First-principles data

DFT (r2SCAN) run on Pd8Zn3P2 [Cmmm] finished: volume = 15.1 Å³/atom